When a neutral Ti monovacancy (V_Ti) in Sc3TiN4 (space group Cmmm) (32-atom cell, from the pure elements) is calculated with r²SCAN, the formation energy is 5.7 eV. We ran HSE06+D3(BJ) on ordered Al0.75Ga0.25Te0.25Se0.25S0.5 (space group Cm) and found that its calculated band gap is 1.7 eV. We ran PBEsol on the neutral O interstitial (O_i) in LaCu4P3 (space group P4/mmm) (32-atom cell, from the pure elements) and found that its formation energy is -1.3 eV. When the (110) surface of ordered Ta0.625Nb0.375 (space group P4/mmm) (9.3 Å film) is calculated with HSE06, the work function is 4.8 eV. When VSn2O6 (space group C2/m) is calculated with GAM, the volume is 12 Å³/atom. We ran PBEsol on a Mo dopant on a Nb site (Mo_Nb) (site 3 of 6) in Nb14WPt (space group Cmmm) (1 in 28) and found that its substitution energy is -0.2 eV. When the (100) surface of CuAsTe3 (space group Cmc21) (8.5 Å film) is calculated with PBEsol, the calculated band gap is 0.0 eV. We ran r2SCAN+rVV10 on CoTeI (space group C2/m) and found that its mean electron effective mass is 0.51 m_e.